Calculated properties

Within DFT-PBEsol, Lu2PN2 in I4/mmm is found to have a density of states N(E) averaged over approximately EF ± 0.2 eV of 0.383 states/eV per atom. A 2D sheet of TiSn2Se6 (strained +1% along both in-plane axes) was studied in DFT-PBEsol, where its electron work function equals 5.8 eV.